Computed values

PET-MAD-S 1.6+D3(BJ) (machine-learned potential) gives SbSe2S3F (space group P1) a K0 of 14 GPa.